DFT results

We ran TASK on an O vacancy near the interface of amorphous Al$_{2}$O$_{3}$ on bixbyite In$_{2}$O$_{3}$(001) (0.1 Å from interface 1 on the amorphous Al$_{2}$O$_{3}$ side) (remark: one site in one model; a nearby site is lower; a lower state of another sort isn't counted; includes a wider rearrangement of the stack; a lower structure may be missing; the same calculation in HSE06 missed its lab check) and found that its ε(+2/0) relative to the valence band maximum of bixbyite In$_{2}$O$_{3}$ is 2.04 eV.